{"compound": "ZrCoGeSi", "space_group": "Pm", "method": "DFT (PBEsol)", "E_f [eV per atom]": -0.45}
{"compound": "gallium aluminum nitride Ga2AlN3", "space_group": "P3m1", "system": "P3m1 ordered phase, 33% dissimilar pairs", "method": "PET-OMat-S+D3(BJ) (machine-learned potential)", "E_f [eV per atom]": -0.92}
{"compound": "LaYAl2O6", "space_group": "R32", "method": "DFT (PBEsol)", "E_f [eV per atom]": -3.40}
{"compound": "BaNbMnBi2 intermetallic", "space_group": "I-4m2", "method": "DFT (PBEsol)", "E_f [eV per atom]": -0.11}
{"compound": "zirconium titanium molybdenum sulfide Zr2TiMoS8", "space_group": "P2/m", "method": "rev-vdW-DF2", "E_f [eV per atom]": -1.35}
{"compound": "InGaAlSb3", "space_group": "P63mc", "method": "PET-OMat-S (machine-learned potential)", "E_f [eV per atom]": -0.11}
{"compound": "hafnium tantalum niobium nitride HfTa3Nb2N6", "space_group": "P3m1", "method": "MACE-MPA-0 (machine-learned potential)", "E_f [eV per atom]": -1.09}
{"compound": "Cl4N4SnTi3", "space_group": "Cmm2", "method": "PET-OMat-S+D3(BJ) (machine-learned potential)", "E_f [eV per atom]": -1.34}
{"compound": "CrFeBi2", "space_group": "P-3m1", "method": "DFT-LDA", "remark": "doubtful: it includes the strain energy of another functional's geometry", "E_f [eV per atom]": 0.74}
{"compound": "B2GaN4Sc", "space_group": "P-42m", "method": "PET-OMat-S (machine-learned potential)", "E_f [eV per atom]": -0.63}
{"compound": "calcium magnesium telluride CaMgTe4", "space_group": "P21/c", "method": "DFT-LDA", "remark": "doubtful: it includes the strain energy of another functional's geometry", "E_f [eV per atom]": -0.76}
{"compound": "Co3GeSi2Ti3", "space_group": "P-62m", "method": "RPBE", "remark": "doubtful: it includes the strain energy of another functional's geometry", "E_f [eV per atom]": -0.61}